| compound | symmetry | system | theory | remark | result |
|---|---|---|---|---|---|
| amorphous SiO2 with 2.1 OSiMe3 and 2.1 OH per nm² | - | band of the rock of CH3 bonded to Si (mixed with the bend of OH bonded to Si; antisymmetric Si-C stretch of CH3 bonded to Si; the highest in wavenumber of 3 such; 11 modes per cell), 1.5 nm² cell | PBEsol | not checked against measurements; one small patch, and a learned potential made the glass | IR band intensity per simulation cell (electric field along the surface normal) 190 km/mol |
| HfZrO4 | Cmmm | Si on Zr's site | HSE06 | this charge state isn't settled | Si–O nearest-neighbour bond length for charge +4 1.60 angstrom; Si displacement from the ideal lattice site, charge state +4 0.78 angstrom; Si–O nearest-neighbour bond length for charge 0 1.85 angstrom; Si displacement from the ideal lattice site, charge state 0 0.01 angstrom; Si–O nearest-neighbour bond length for charge -1 1.82 angstrom; Si displacement from the ideal lattice site, charge state -1 0.04 angstrom |